DFT results

We ran DFT-LDA on cesium indium aluminum chloride (Cs₂InAlCl₆) [Fm3̄m, No. 225] and found that its calculated smallest direct gap is 2.936 eV. We ran GGA-PBEsol on LaCoAs3 [C2/m] (on the lattice of LaCoP3) and found that its density of states within about 0.2 eV of the Fermi level is 0.544 states/eV per atom. We ran revPBE+D3(BJ) on PbSiAs2 [R3m] and found that its lowest optical phonon at the zone centre (negative if imaginary) is 36.09 cm⁻¹. When HfZrCN [P3m1, No. 156] is calculated with PET-MAD-S 1.6 (machine-learned potential), the shear modulus (Hill average) is 141.4 GPa, the Young's modulus (Hill average) is 349.9 GPa, the elastic constant C11 is 440.6 GPa, the elastic constant C12 is 115.0 GPa, the elastic constant C13 is 96.32 GPa and the elastic constant C33 is 502.8 GPa. When EuOs4Bi12 [Im-3] is calculated with PBE+U, the largest spin moment on one atom is 6.760 μB. We ran PBE+D3(BJ) on ordered GaSe₀.₅S₀.₅ [P6̄m2, No. 187] (-0.8% uniaxial deformation along [112̄0]) and found that its volume is 23 Å³/atom. When cerium titanium oxide (Ce₂TiO₆) [P3̄m1, No. 164] is calculated with optB88-vdW (remark: doubtful), the hole mass (harmonic mean over directions) is 1.011 m_e. We ran PET-OMAD-S+D3(BJ) (machine-learned potential) on ordered In₀.₅Ga₀.₅S [R3m, No. 160] (in the unit cell of InGaSe₂) (remark: without LO-TO splitting) and found that its highest zone-center phonon frequency is 300 cm-1. When iron iodide (FeI₃) [P6₃/mcm, No. 193] is calculated with r2SCAN meta-GGA, the net magnetic moment is 1.2 μB/atom. We ran DFT-LDA on Pb2TiSnO6 [Pmm2] (-1.5% biaxial strain in the (001) plane) (remark: doubtful) and found that its mean electron effective mass is 0.72 m_e. We ran PW91 on PbTaCSn [Pmm2, No. 25] (remark: doubtful: it includes the strain energy of another functional's geometry) and found that its formation energy is 0.6 eV/atom. When LiAgAu2I8 [P-1] is calculated with SevenNet-0+D3(BJ) (machine-learned potential), the lowest optical phonon at the zone centre (negative if imaginary) is -62.61 cm⁻¹. When Cu2O [Pn-3m] (+3% uniaxial strain along [111], other dimensions held) is calculated with PBE0, the calculated band gap is 2.5 eV. In experiments on unstrained Cu2O (cubic, Pn-3m), the band gap is 2.17 eV (298 K). When ordered Sn₀.₂₅Ge₀.₃₇₅Si₀.₃₇₅ [Pm, No. 6] is calculated with r2SCAN meta-GGA, the lattice constant a is 6.785 Å, the lattice constant b is 4.088 Å, the lattice constant c is 7.084 Å, the density is 4.560 g/cm³, the mean distance to the nearest neighbour is 2.456 Å and the β of the conventional cell is 90.01 °. We ran PBE0@PBE on a sheet of MoO2 and found that its electron affinity is 4.9 eV. We ran PET-OMat-S (machine-learned potential) on anti-K2NiF4-type Ca₄Bi₂O and found that its elastic constant C44 is 23.91 GPa, its Poisson's ratio (Hill average) is 0.234, its longitudinal speed of sound in a polycrystal is 3.972 km/s, its transverse speed of sound in a polycrystal is 2.341 km/s and its elastic Debye temperature is 257.3 K.